Simulation summary

tetragonal MgAu2Bi (P4/mmm, No. 123), neutral Mg antisite on the Au site, supercell size: 32 atoms by r2SCAN+SOC (remark: doubtful) → density of states within about 0.4 eV of the Fermi energy 0.326 states/eV per atom
tetragonal PdCuIn4 (I422, No. 97), neutral Pd monovacancy, supercell size: 24 atoms by HSE06 (remark: doubtful) → density of states within about 0.4 eV of the Fermi energy 0.332 states/eV per atom
tetragonal LaAl2Si2 (I4/mmm, No. 139), neutral Si antisite on the Al site, supercell size: 45 atoms by r2SCAN+SOC → density of states within about 0.4 eV of the Fermi energy 0.490 states/eV per atom
monoclinic Ba2LaZrO6 (C2/m, No. 12), neutral Ba monovacancy, supercell size: 30 atoms by BEEF-vdW (remark: doubtful: the cells may differ in a second way, such as a distortion that only some of them made, so their differences needn't come from the stated change) → density of states within about 0.4 eV of the Fermi energy 0.905 states/eV per atom